At the GFN1-xTB (tight binding) level, NbW2MoSe8 (space group Pmm2) (-3.6% uniaxial strain along [001], other dimensions held) shows a strain energy Es of 11.81 meV per atom and a stress along the uniaxial loading direction (positive for tension) of -5.771 GPa.
At the PBEsol level, orthorhombic Ba3O9Ti2Zr (space group Cmm2) (+0.8% (100) biaxial strain) shows a strain energy Es of 1.286 meV per atom and a direction-averaged in-plane stress σip (positive for tension) of 2.191 GPa.
At the SevenNet-l3i5 (machine-learned potential) level, rhombohedral ordered ZnSn0.5Ge0.5O3 (space group R3) (+1.5% (0001) biaxial strain) shows a strain energy Es of 5.460 meV per atom and a direction-averaged in-plane stress σip (positive for tension) of 5.294 GPa.
According to MACE-MPA-0+D3(BJ) (machine-learned potential), trigonal ordered Cd0.5Zn0.5O (space group P3m1) ((0001) in-plane biaxial strain of +2%, no out-of-plane cell relaxation) has a strain energy Es of 7.873 meV per atom and a direction-averaged in-plane stress σip (positive for tension) of 4.250 GPa.
At the PBE level, B2S2Te (space group I41md) (-1.2% uniaxial strain along [110]) shows a strain energy Es of 0.985 meV per atom and a stress along the uniaxial loading direction (positive for tension) of -1.536 GPa.
According to PBE, tetragonal ordered Hf0.5Zr0.5GeO4 (space group I-4) (+0.8% (001) biaxial strain) has a strain energy Es of 1.922 meV per atom and a direction-averaged in-plane stress σip (positive for tension) of 3.643 GPa.
According to MACE-MPA-0 (machine-learned potential), rhombohedral GePb4SeTe4 (space group R3m) ((0001) in-plane biaxial strain of +1.6%, no out-of-plane cell relaxation) has a strain energy Es of 3.852 meV per atom and a direction-averaged in-plane stress σip (positive for tension) of 1.136 GPa.
According to PBEsol, a 2D sheet of I2Pb (both in-plane lattice constants changed by +2%) has a strain energy Es of 2.630 meV per atom and a mean normal membrane stress (tension positive) of 0.345 N/m.